Calculated properties

compound, symmetry, system, functional, calculated electronic band gap [eV], expt.
Ta3Zr2Fe2, C2/m, -, PBEsol, 0.00, -
tristrontium aluminate, I4/mmm, -2.4% biaxial strain parallel to (100), HSE06, 3.83, unstrained Sr3Al2O6 (Pa-3): band gap = 6.3 eV